First-principles data

With r2SCAN, we obtain for a Mn atom occupying a Ti lattice site (Mn_Ti) (site 2 of 2) in Ti3La4O12 in R-3 (on 1 of 6 sublattice sites) a net spin moment of the cell of 3 μB.
With vdW-DF-cx, we obtain for a Mo atom occupying a Sn lattice site (Mo_Sn) in SnS2 (stannic sulfide) in Fd-3m (on 1 of 16 sublattice sites) a net spin moment of the cell of 2 μB and a largest spin moment on one atom of 1.361 μB.